The (11-20) face of rhombohedral RuCo3Cu (R3m, no. 160) (film thickness 7.6 Å) was studied in PET-OMat-S (machine-learned potential), where its surface energy equals 2.25 J/m2.